CNZr$_2$ in C2/c, #15
functional: PBE
average DOS within approximately ±0.4 eV of the Fermi level: 0.241 states/eV per atom